DFT results

Si(100)-(2×1), with one Br on each dimer atom, one impact of a neutral 25 eV Kr atom, incident along the normal, on a line that passes 0.93 Å from Br 2.1 Å above the top and 0.70 Å from Si at the top, slab at 0 K, depths below the host's highest atom, negative above it by r²SCAN molecular dynamics (remark: one trajectory, not a mean) → nearest-neighbor distance dNN of the projectile at 69.5 fs 2.78 angstrom, nearest-neighbor distance dNN of the projectile at 106.9 fs 2.48 angstrom, nearest-neighbor distance dNN of the projectile at 190.9 fs 3.11 angstrom, nearest-neighbor distance dNN of the projectile at 307.9 fs 3.18 angstrom, nearest-neighbor distance dNN of the projectile at 373.9 fs 4.15 angstrom
reconstructed clean β-Si3N4(0001), one impact of a neutral 35 eV Ar atom, normal incidence, aimed 0.1 Å from the highest atom (N), path passing 0.10 Å from N at the top and 1.47 Å from Si 0.6 Å below the top, slab at 0 K, depth below the host's highest atom (negative above) by r²SCAN molecular dynamics (remark: one trajectory, not a mean) → nearest-neighbor distance dNN of the projectile at 32.8 fs 1.88 angstrom, nearest-neighbor distance dNN of the projectile at 47.2 fs 2.12 angstrom, nearest-neighbor distance dNN of the projectile at 109.6 fs 2.97 angstrom, nearest-neighbor distance dNN of the projectile at 154.6 fs 2.96 angstrom, nearest-neighbor distance dNN of the projectile at 216 fs 3.15 angstrom, nearest-neighbor distance dNN of the projectile at 254.7 fs 3.82 angstrom